First-principles data

According to r²SCAN+rVV10//rev-vdW-DF2, the reaction Ti(CH3)Cp2* → Ti(CH3)(Cp)* + (Cp)* on Si/Ti-terminated C54-TiSi2(131) (axes a < b < c) (remark: the same calculation in rev-vdW-DF2 missed its lab check; an adsorbate's ring lies on the surface, and has nearly left its metal) has an ETS − EIS, with the adsorbed reactant as initial state of 0.14 eV.
According to r²SCAN ΔSCF on HSE06 geometries, a Ga atom (bonded to 4 O at 1.87 to 1.92 Å; 3.3 Å from the defect's centre; 0.5 Å into the amorphous InGaZnO4 from the interface) at a Ga vacancy with added 2 H (charge +1; 2.0 Å into the amorphous InGaZnO4 from the interface) in a stack of a-Al2O3-coated a-InGaZnO4 (remark: atoms' shifts narrowly missed their lab check; one small model of the interface; includes a wider rearrangement of the stack) has a Ga 2p XPS peak shift toward higher binding energy from the average position inside the amorphous InGaZnO4 before the defect is introduced of 0.38 eV.
At the HSE06 on r²SCAN geometries level, a Zn atom (bonded to 4 O at 1.92 to 2.09 Å) in amorphous 5:1:6 indium-gallium-zinc oxide (pristine, quenched model 7) (remark: such values missed their lab check; a learned potential made the glass; the sign means little, as η is near 1) shows a ⁶⁷Zn NQCC (C_Q) of -22.9 MHz.
At the PBEsol ΔSCF on r²SCAN geometries level, a nitrogen atom occupying a sulfur lattice site paired with a rhenium atom occupying a molybdenum lattice site (N_S–Re_Mo) in 2H-molybdenum disulfide [P63/mmc] (2H polytype, at the measured lattice, charge 0, atom: Re with 1 N at 2.02 Å and 5 S at 2.39 to 2.40 Å, part of the defect) (remark: such values missed their lab check, which had only other elements; the frozen core may make Re's shifts too large) shows a Re 4f XPS chemical shift vs. Re on the Mo site (q = +1) of -0.34 eV.
At the optB88-vdW//rev-vdW-DF2 level, the reaction Ru(cymene)(chd)* → Ru(chd)* + cymene* on Ru(10-15) precovered with 5.9 NH per nm² (1.69 nm² cell, chd: 1,3-cyclohexadiene, cymene: p-cymene) (remark: the same calculation in rev-vdW-DF2 missed its lab check on clean surfaces' barriers; the barrier may be far too high, as the path may not begin at the reactant's lowest pose; the layer rearranges into a higher form than its reference, and a lower one may exist; the search may have missed a lower arrangement of the layer; the clean surface was searched harder than the layer) shows a transition-state destabilization relative to the clean surface, both energies referenced to the gas (positive = less stable) of 3.58 eV.
At the r²SCAN-D4/SMD//B3LYP-D4 level, H3PO4 attack on an InCl2(H2O)-OIn(OH)2(H2O) cluster representing In2O3 with In–O bond rupture in aqueous medium (pathway with the entering group first bound to the metal, at 1 M etchant with 3 more explicit waters) (remark: this method missed its lab check; the metal has fewer neighbors than in many solids, so may react far more easily than its film; the metal may hold too few waters; ωB97M-V's barriers on metals are below measured ones; forms with a further bridge, which can be much lower, were left out) shows a Gibbs free energy barrier at 25 °C (largest rise from the reactants or any preceding minimum) of 31.5 kJ mol⁻¹ and a lg(k/s⁻¹) per bond from Eyring theory at 25 °C and c(etchant) = 1 mol/L of 7.3.
At the HSE06 ΔSCF on r²SCAN+rVV10 geometries level, a surface Y atom (bonded to 5 O, and to O of the adsorbate; 1.4 Å below the adsorbate-free surface's top heavy atom) beside reacted acetylacetone (enol) (split into C5H7O2 (on Y) and H (on O)) on fluorinated (111) face of bixbyite-structured Y2O3 carrying 3.1 bridging fluorine atoms per square nanometer (adsorbed at a surface density of 0.52 × 10¹⁴ per cm²) (remark: its lab check passed, but had no case like this; its calibration, in a metal, may not carry over; other products may be lower; less sure for a transition metal in a compound) shows an Y 3d5/2 binding energy (referenced to the vacuum level of the adsorbate-free surface, calibrated to one measured line) of 161.49 eV.
According to r²SCAN+rVV10, the reaction Ge-O + HBr → Ge-Br + H-O of one molecule with one Ge-O bond in GeO2 in non-crystalline form (one representative site, d(Ge–O) = 1.74 Å, ∠Ge–O–Ge = 127°, attacked Ge bound to 4 O, leaving O to 2 Ge) (remark: a learned potential made the glass; the attacked bond doesn't fully break) has a ZPE-corrected minus uncorrected reaction energy (both measured from the free gas and the empty glass) of 0.16 eV.
At the DD-r²SCAN level, Zn on Al's site next to a vacancy of Al in α-Al2O3 [R-3c] (in its lowest form at each charge) (remark: the pair may not be bound; its two charges lie on unlike sites or axes; not checked against measurements) shows a triple acceptor level (−2/−3) above Ev of 3.04 eV, a pressure derivative of the (-2/-3) level position above the valence-band maximum of 12 meV/GPa and a rate of change with pressure of EC − ET for the (-2/-3) level of 38 meV/GPa.
At the RPBE on rescaled r²SCAN geometries level, a freestanding (111) thin film (t = 1.19 nm) of silver [Fm-3m] (5-atomic-layer slab, ordered F adsorption on the top side at a coverage of 6.9 × 10¹⁴ atoms/cm², conduction along [10-1] at 300 K) (remark: not checked against measurements) shows a width-normalized ballistic conductance at ΔEF = -0.2 eV of 9.76 G₀/nm, a width-normalized ballistic conductance at ΔEF = -0.1 eV of 9.75 G₀/nm, a width-normalized ballistic conductance at ΔEF = +0.1 eV of 10.1 G₀/nm and a width-normalized ballistic conductance at ΔEF = +0.2 eV of 9.74 G₀/nm.
According to DFT-HSE06, one F atom replacing one O atom in amorphous In-Ga-Zn oxide (In:Ga:Zn atomic ratio 1:2:1) (oxygen site, original nearest neighbors: Ga 1.84 Å, Zn 1.92 Å, In 2.10 Å) (remark: a learned potential made the glass; not checked against measurements; one site in one model; one of its charges may have a lower form; includes a lasting rearrangement of the glass) has a transition level (+1/−1) below Ec of -0.61 eV.
At the PBEsol ΔSCF on r²SCAN+rVV10 geometries level, a Si atom (in ClH2Si; bonded to 2 H and Cl, and to O of the surface) of reacted SiH2Cl2 (split into ClH2Si (on O) and Cl (with no bond to the surface)) on AlN(0001) with 75% OH and 25% H2O on the top-layer Al sites (adsorbed at a surface density of 1.00 × 10¹⁴ per cm²) (remark: not checked against measurements; the slab has an unscreened polarization field; the surface is metastable, as it has a lower form; other products may be lower) shows a Si 2p3/2 binding energy minus that of Si coordinated by 2 H and 2 Cl in gas-phase SiH2Cl2 of -2.48 eV.
According to DFT-r2SCAN, an O atom (bonded to 1 Ga and 3 Zn; 3.94 Å from the defect) at interstitial H (charge +1; as a hydroxyl; nearest metals Zn at 2.2 Å, Ga at 2.5 Å, Zn at 2.5 Å, Zn at 2.9 Å and Ga at 3.0 Å) in amorphous Ga-Zn mixed oxide with a molar Ga-to-Zn ratio of 1:2 (remark: such values missed their lab check; a learned potential made the glass; the sign means little, as η is near 1) has a NQCC C_Q for ¹⁷O of -2.46 MHz and an asymmetry parameter η of the electric field gradient tensor of 0.95.
At the HSE06 on r²SCAN+rVV10 geometries level, Pca2₁ ZrO2 with 6.25% Ga on cation sites, compensated by vacancies on 1.56% of O sites (biaxially strained (0%) (111) film, single Zr30Ga2O63 SQS, coherent polarization reversal through the tetragonal structure) (remark: not checked against measurements; the reversed state isn't stable) shows a barrier to reach the tetragonal phase of 10.4 meV per formula unit.
At the DD-r²SCAN level, a titanium atom occupying a hafnium lattice site paired with an interstitial hydrogen atom (Ti_Hf–H_i) in monoclinic hafnium oxide (μ_tot(q = 0) = 1 μB, μ_tot(q = -1) = 0 μB, q = 0 in a metastable atomic configuration) (remark: one charge is never the lowest (negative U); a lower electronic state was found; the host also self-traps holes; such values missed their lab check) shows a vertical PL energy, valence band hole captured by the defect at q = -1 of 1.51 eV.
At the DFT-HSE06 level, HfO2 (polar orthorhombic, No. 29) doped with Sr and Mo on 3.12% and 3.12% of the cation sites respectively (at zero stress, single quasirandom Hf30SrMoO64 supercell without domain walls, tensor axes: 1 long axis, 3 along P (P = 0 in fluorite)) (remark: not checked against measurements) shows an e33 of -1.75 C/m2, an e31 of -3.25 C/m2, an e32 of -1.88 C/m2, an e15 of -0.49 C/m2 and an e24 of 0.55 C/m2.
At the rev-vdW-DF2 level, the band of the C-H stretch of CH3 bonded to N (the lower in wavenumber of 2 such; one mode per cell) at the reacting site after the step SiMe3(NMe2) → SiMe3* + NMe2* on clean (0001) surface of the β polymorph of Si3N4 (lateral cell size 1.5 nm²) (remark: not checked against measurements; the product may have lower forms) shows a per-cell infrared absorption intensity for light polarized normal to the surface of 19 km/mol.
According to ωB97M-V/C-PCM//B3LYP-D4 with no outer waters, the aqueous equilibrium [Pt(OH)4(H2O)2] + C2H8N2 ⇌ [Pt(C2H8N2)(OH)4] + 2 H2O (ligand, in any protonation state: ethylenediamine) (remark: not checked against measurements, and ωB97M-V/SMD's mean absolute error on binding constants is 9.3 log units) has a log K value for the reaction at 25 °C of 30.5.
At the HSE06 on r²SCAN geometries level, a Zn atom (bonded to 5 O; to 4 O without the defect; 2.72 Å from the defect) at interstitial H (charge -1; as a hydroxyl; nearest metals Zn at 2.5 Å, Zn at 2.7 Å, In at 2.8 Å, Zn at 2.8 Å and In at 3.1 Å) in amorphous In-Zn mixed oxide with a molar In-to-Zn ratio of 1:2 (remark: such values missed their lab check; a learned potential made the glass; it may ionize in a larger cell; metals trap two of the electrons, and in HSE06 such forms are almost never as stable as charge +1; includes a lasting rearrangement of the glass) shows a ⁶⁷Zn NQCC (C_Q) of 24.3 MHz.
According to rev-vdW-DF2, the band of the rock of CH2 bonded to C and N (the lower in wavenumber of 2 such; 2 modes per cell) at the reacting site after the step O-H* + SiMe3(NC4H8) → O-SiMe2(NC4H8)* + CH4 on SiO2 (amorphous, surface OH: 4.1 nm⁻²) (lateral cell size 1.5 nm²) (remark: such values missed their lab check in r2SCAN+rVV10; one small patch, and a learned potential made the glass; the product may have lower forms) has a mean harmonic wavenumber weighted by IR intensity of 939 1/cm.
At the PBEsol ΔSCF on HSE06 geometries level, a Hf atom (bonded to 6 O at 1.98 to 2.44 Å; 2.5 Å from the defect's centre; 1.3 Å into the amorphous HfO2 from the SiO2/HfO2 interface nearest the channel's upper face) at an O vacancy (charge 0; 0.1 Å into the amorphous HfO2 from the SiO2/HfO2 interface nearest the channel's upper face) in a stack of HfO2/SiO2 gate stack on Si(001) (remark: atoms' shifts narrowly missed their lab check; one small model of the interface; includes a wider rearrangement of the stack; atoms move off their sites; without the defect, a final state kept from drawing electrons into an empty level; a final state kept from drawing electrons into an empty level; the frozen core made Hf's shifts 21% too large in test molecules) shows a Hf 4f CLS vs. the same atom with the defect absent of 0.28 eV, a Hf 4f chemical shift due to initial-state effects, relative to the same atom in the defect-free system of 0.37 eV and a final-state relaxation contribution to the Hf 4f BE shift vs. the same atom with no defect of -0.09 eV.
At the HISS level, Ga_Al near the Al2O3/Al0.25Ga0.75N(0001) interface (interface 1, Al0.25Ga0.75N (0001) (Ga face)/amorphous Al2O3, d = 1.7 Å into the Al2O3, site bonded to 5 O atoms) (remark: one site in one model; one charge is only metastable; the glass itself may hold the carrier; the same calculation in HSE06 missed its lab check) shows a (0/-1) charge transition level above the VBM of Al0.25Ga0.75N of 5.40 eV and a (0/-2) charge transition level above the VBM of Al0.25Ga0.75N of 4.81 eV.
At the r²SCAN+rVV10 level, perovskite BaTiO3 with 4 La for Ba and 4 Ga for Ti in 8 formula units (one quasi-random cell, stress-free, space group Cc, pseudocubic axes a ≤ b ≤ c) (remark: not checked against measurements; includes local shifts around the defects) shows an average polar displacement of Ti along a of 0.010 angstrom, an average Ti polar off-centering along b of 0.010 angstrom, a polar displacement parallel to c averaged over titanium sites of 0.035 angstrom and a formal-charge ionic polarization of 5.8 μC/cm².
According to DFT-HSE06, a hafnium atom occupying a lanthanum lattice site paired with a hafnium atom occupying a lanthanum lattice site (Hf_La–Hf_La) in A-lanthanum oxide (charge -1, spin 1/2, about C1 symmetry, nucleus: La with 7 O at 2.37 to 3.10 Å, with the most spin) (remark: this charge is never the stable one; the cell is far too small for this state; the isotropic part lacks core polarization) has a lanthanum-139 principal hyperfine constant closest to zero of 46.1 MHz, a principal ¹³⁹La hyperfine coupling of second-largest magnitude of 46.8 MHz and a principal ¹³⁹La hyperfine coupling of largest magnitude of 69.7 MHz.
According to r²SCAN on HSE06 geometries, substitutional platinum paired with an interstitial lithium atom (Pt_Si–Li_i) in diamond cubic silicon (charge 0, spin 1/2, about C1 symmetry, nucleus: Si with 4 Si at 2.35 to 2.36 Å, 3.86 Å from the atom with the most spin, mean of 2 alike) (remark: the ground state is unsure; the isotropic part lacks core polarization) has a Si-29 contact hyperfine constant of -25.9 MHz and an anisotropic ²⁹Si hyperfine constant b (A∥ = a + 2b) of -3.53 MHz.
According to RPBE, MoSi2 [P6222] (C40 structure, in tension along [0001], other stresses relaxed) (remark: treated as a metal, though r2SCAN gives it a small gap; past the first instability in r2SCAN) has a true tensile stress σ at ε = 15% of 28.0 GPa, a true tensile stress σ at ε = 17.5% of 30.0 GPa, a true tensile stress σ at ε = 20% of 31.6 GPa, a true tensile stress σ at ε = 22.5% of 32.7 GPa, a true tensile stress σ at ε = 25% of 33.3 GPa and a true tensile stress σ at ε = 27.5% of 33.4 GPa.
At the r²SCAN+rVV10 + harmonic transition-state theory on rescaled r²SCAN geometries and vibrations level, hydrogen hopping between interstitial positions in tantalum disilicide [P6222] (tunneling neglected, along the fastest direction [001], p(H2) = 1 bar, assuming a dilute solution and no compound formation) (remark: not checked against measurements) shows a log₁₀ of the permeability Φ (atoms m⁻¹ s⁻¹) at 100 °C of -0.7, a log₁₀ of the permeability Φ (atoms m⁻¹ s⁻¹) at 400 °C of 8.2 and a log₁₀ of the permeability Φ (atoms m⁻¹ s⁻¹) at 800 °C of 12.5.
According to harmonic transition-state theory on rev-vdW-DF2, Ta(CH3)2(NH2)Cl2* dissociation into Ta(CH3)(NH2)Cl2* + CH3* on the nitrogen-terminated (10-11) surface of ε-TaN (remark: this method missed its lab check on barriers) has a log10 of the reverse reaction rate per site in s⁻¹ at unit coverages and 300 °C of 3.1.
At the RPBE on rescaled rev-vdW-DF2 geometries level, outward diffusion of H at the Si-terminated MnP-type RhSi(011) surface (axes b < a < c, the most weakly bound atom of an adsorbed layer of 10.1 H atoms/nm² (8 per cell), with the others left on the surface, from its most stable site 2.15 to 4.3 Å deep to that up to 2.15 Å deep) (remark: not checked against measurements) shows an overall energy barrier without zero-point correction of 0.32 eV.
At the optB88-vdW on rev-vdW-DF2 geometries level, an ordered monolayer of the carboxylic acid C8H8O2 (R-COOH → RCOO* + ½ H2, R = benzyl) on pristine Cu(100) (surface density 4.51 molecules per nm², 2 in each cell) (remark: this kind of calculation missed its lab check; such changes were mostly too negative; noisy by about 0.05 eV) shows a work-function modification Δϕ due to the coating of -0.61 eV.
According to DFT-r2SCAN, a silicon atom occupying a zirconium lattice site paired with a strontium atom occupying a zirconium lattice site (Si_Zr–Sr_Zr) in baddeleyite (zirconia) (q = -2, point group C1) (remark: the structure may be metastable in r2SCAN) has a mean separation of the defect's silicon atom from 4 neighbouring oxygen atoms of 1.643 angstrom and a net μ_spin of 0 Bohr magnetons.
According to TASK, Si on C's site near the interface of nitrided SiO2 on 4H-SiC(11-20) (5.3 Å into the 4H-SiC from interface 2, at a site bonded to 4 Si) (remark: one site in one model; shallow levels aren't counted) has a favored charge state with the Fermi energy at the 4H-SiC VBM of 1 e and a stable charge state at the CBM of 4H-SiC of 0.00 e.